{"compound": "gaseous NiMe2(cod)", "system": "name: (1,5-cyclooctadiene)dimethylnickel", "method": "G0W0@ωB97X-D3(BJ)//ωB97X-D3(BJ)", "remark": "not checked against measurements", "binding energy of occupied level 25 (counted from the highest, with levels of like energy grouped) [eV]": 20.8, "binding energy of occupied level 26 (counted from the highest, with levels of like energy grouped) [eV]": 22.0, "binding energy of occupied level 27 (counted from the highest, with levels of like energy grouped) [eV]": 22.7, "binding energy of occupied level 28 (counted from the highest, with levels of like energy grouped) [eV]": 24.9, "binding energy of occupied level 29 (counted from the highest, with levels of like energy grouped) [eV]": 26.5}
{"compound": "bare Mo(110)", "system": "band of the antisymmetric C-H stretch of CH3 bonded to three Mo (one mode per cell) at the reacting site before the step Me* → CH2* + H* (earlier: Me is adsorbed alone), 1.1 nm² cell", "method": "r²SCAN+rVV10", "remark": "such values missed their lab check in r2SCAN+rVV10", "harmonic wavenumber [cm-1]": 2767, "anharmonic wavenumber (Morse estimate) [cm-1]": 2614, "harmonic wavenumber with D in place of H [cm-1]": 2040}
{"compound": "TaO(OH)₂–OTaO(OH)₂ + H2O (aqueous Ta–O cleavage, Ta₂O₅ cluster model)", "system": "hydrolysis in pure H₂O, 6 explicit waters in addition to the reactants", "method": "r²SCAN-D4/SMD//B3LYP-D4", "remark": "this method missed its lab check; the change with temperature is unreliable; the metal has fewer neighbors than in many solids, so may react far more easily than its film; the metal may hold too few waters; ωB97M-V's barriers on metals are below measured ones; forms with a further bridge, which can be much lower, were left out", "log10 of the Eyring rate per bond in s⁻¹ (80 °C, in pure water)": 2.9, "log10 of the Eyring rate per bond in s⁻¹ (160 °C, in pure water)": 4.7}
{"compound": "the gas-phase protolysis Sn(CH3O)2Cl2 + CH3OH → Sn(CH3O)3Cl + HCl", "method": "PW6B95-D3(BJ)//ωB97X-D3(BJ)", "reaction enthalpy at 298 K [kJ/mol]": 61.4}
{"compound": "amorphous indium gallium zinc oxide with an atomic ratio of In:Ga:Zn = 2:3:1", "system": "O atom (bonded to 1 In and 2 Ga; to 2 In and 2 Ga without the defect; 3.83 Å from the defect) at interstitial H (charge +1; as a hydroxyl; nearest metals Zn at 2.5 Å, Ga at 2.6 Å, In at 2.6 Å, In at 2.7 Å and In at 2.7 Å)", "method": "r2SCAN meta-GGA", "remark": "such values missed their lab check; a learned potential made the glass", "quadrupole coupling C_Q of ¹⁷O [MHz]": 4.80, "field-gradient asymmetry η": 0.54}
{"compound": "h-BN", "space_group": "#194", "system": "complex of Si replacing B and H at an interstitial site, at the measured lattice, charge +1, spin 1/2, about Cs symmetry, nucleus: B with 3 N at 1.44 to 1.45 Å, 3.19 Å from the atom with the most spin, mean of 2 alike", "method": "PBEsol on HSE06 geometries", "remark": "this charge is never the stable one", "isotropic ¹¹B hyperfine coupling a [MHz]": -1.54, "axial ¹¹B hyperfine coupling b (A∥ = a + 2b) [MHz]": 1.05, "quadrupole coupling eQVzz/h of ¹¹B [MHz]": 3.43, "net spin on the atom (in its Voronoi cell) [electrons]": 0.008}
{"compound": "monoclinic HfO₂", "system": "complex of Zr replacing Hf and Cu at an interstitial site, charge +2, spin 1/2, about C1 symmetry, nucleus: O with 1 Cu at 1.90 Å and 3 Hf at 2.14 to 2.20 Å, 1.9 Å from the atom with the most spin, the lower in isotropic coupling's size of 2 such", "method": "r²SCAN on HSE06 geometries", "quadrupole coupling eQVzz/h of ¹⁷O [MHz]": -3.52, "net spin on the atom (in its Voronoi cell) [electrons]": 0.105}
{"compound": "a-Ga-Zn-O (cation ratio Ga:Zn = 1:5)", "system": "nearest metal to an H on metal at an O vacancy holding one H (charge +1)", "method": "r²SCAN ΔSCF", "remark": "not checked against measurements; a learned potential made the glass; some sites include a lasting rearrangement of the glass", "scatter (1σ) of the core-level Ga 2p binding-energy shift (over 10 sites where that is Ga) [eV]": 0.33, "scatter (1σ) of the core-level Zn 2p binding-energy shift (over 12 sites where that is Zn) [eV]": 0.26}